Computed values

RPBE run on ThSnSe [P4/nmm], (001) surface finished: O adsorption energy (RPBE) = 0.03 eV, ΔE_ads(CO) at the RPBE level = -0.24 eV, energy of adsorption of O minus that of CO using the Hammer–Hansen–Nørskov revised PBE (RPBE) functional = 0.27 eV
RPBE run on RaCoO3 [C2/m], (100) surface finished: O adsorption energy (RPBE) = 2.37 eV